DFT results

crystal & case & theory & remark & assigned motion's contribution to the vibrational band [%] \\
\hline
otherwise H-terminated Si(001)-2×1 & band of the wag of NH2 bonded to Ge (mixed with the Ge-N stretch of NH2 bonded to Ge; one mode per cell) at the reacting site after the step NH3(g) → NH2* + H* (at the two atoms of one dimer (bare Ge and bare Ge)), computational cell 2.4 nm² in area & r2SCAN+rVV10 & the product may have lower forms & 52 \\
Q³ α-cristobalite SiO2(101) surface (4.9 SiOH nm⁻²) & band of the Sn-O stretch of OH bonded to Hf and Sn (one mode per cell) at the reacting site after the step Sn-O-H* + HfCl4 → Sn-O-HfCl3* + HCl (earlier: SnCl4 binds at O-H and loses Cl as HCl, then H2O replaces the grafted group's Cl with OH, releasing HCl (three times)), computational cell 1.6 nm² in area & r2SCAN+rVV10 & the product may have lower forms; less sure, as it couples to atoms that were held & 34 \\
hydroxylated m-HfO2(-111) (2.3 terminal OH and 2.3 μ-OH per nm²) & band of the bend of OH bonded to two Hf (mixed with the Hf-O stretch of OH bonded to two Hf; the 4th highest in wavenumber of 4 such; one mode per cell) at the reacting site after the step O-H* + O-Hf(OH)3* → (O)2Hf(OH)2* + H2O (earlier: HfCl4 binds at O-H and loses Cl as HCl, then H2O replaces the grafted group's Cl with OH, releasing HCl (three times)), computational cell 1.3 nm² in area & r2SCAN+rVV10 & the product may have lower forms; less sure, as it couples to atoms that were held & 43 \\